Simulation summary

According to TASK, interstitial O near the a-SiO2/a-InGaZnO4 interface (3.7 Å into the amorphous InGaZnO4 from interface 1, bonded to 1 O at charge +2, bonded to 2 Ga + 1 In at charge -2) (remark: one site in one model; a metastable level in HSE06; the defect moves or rebonds away from this site; its depth differs with its charge; the same calculation in HSE06 missed its lab check) has a trap energy E_T − E_V for the 0/-1 transition, with respect to the a-InGaZnO4 valence band of 1.10 eV.